Calculated properties

1. NbW2Mo4(100) surface (I4mm), film 7.9 angstroms in thickness: r²SCAN E_vac − E_F 3.97 eV
2. digallium pentatelluride, two-dimensional crystal: r²SCAN ionisation energy 5.18 eV